MgCo6GaC2 [Fm-3m] by BEEF-vdW (remark: doubtful: it includes the strain energy of another functional's geometry) -> formation energy -0.1 eV per atom